Crystal; Symmetry; Case; Functional; Result; observed
fcc Pd; -; -; r²SCAN; bulk modulus B_0 186 GPa; bulk modulus = 189 GPa (isothermal)
NaAgCl2; P4/mmm; (110) in-plane biaxial strain of +2.4%, no out-of-plane cell relaxation; PBEsol; computed band gap E_g 1.2 eV; -